First-principles data

We ran r2SCAN+U on iron(III) oxyfluoride (Ama2) and found that its enthalpy of formation is -2.1 eV per atom.

We ran r2SCAN+U on BiCoF6 (P-1) and found that its enthalpy of formation is -2.3 eV per atom.

When Ta2Nb3B6 (Cmmm) is calculated with DFT-PBE, the enthalpy of formation is -0.8 eV per atom.

We ran vdW-DF-cx on BiO2 (C2/c) and found that its enthalpy of formation is -1.1 eV per atom.

We ran DFT (r2SCAN) on CuCrO(AsO4) (Pnma) and found that its enthalpy of formation is -1.5 eV per atom.

We ran DFT (r2SCAN) on disodium peroxide (I-4m2) and found that its enthalpy of formation is -1.1 eV per atom. Experimentally, Na2O2 (hexagonal, P-62m) has a formation enthalpy of -513.2 kJ/mol, or -1.33 eV/atom (298 K).

We ran r2SCAN+U on Mn3Fe2F12 (P622) and found that its enthalpy of formation is -2.7 eV per atom.

When Er2Te4O11 (C2/c) is calculated with DFT (r2SCAN), the enthalpy of formation is -2.0 eV per atom.

We ran DFT (r2SCAN) on ordered Mg0.25Zn0.75Se (I-42m) and found that its enthalpy of formation is -1.0 eV per atom.

We ran DFT (r2SCAN) on RbAgSiP2 (Cccm) and found that its enthalpy of formation is -0.4 eV per atom.

We ran DFT (r2SCAN) on Ba2LaSbO6 (Fm-3m) and found that its enthalpy of formation is -2.9 eV per atom.

We ran DFT-PBE on Na3MoO3F3 (R3) and found that its enthalpy of formation is -2.4 eV per atom.

We ran DFT (r2SCAN) on Re5Ni (P-62m) and found that its enthalpy of formation is 0.0 eV per atom.

We ran HSEsol on CsTlLu2Se4 (P2/m) and found that its enthalpy of formation is -1.7 eV per atom.

We ran DFT (r2SCAN) on Li3P (Fm-3m) and found that its enthalpy of formation is -0.8 eV per atom.

When KMo2O6 (Pmmn) is calculated with DFT (r2SCAN), the enthalpy of formation is -2.1 eV per atom.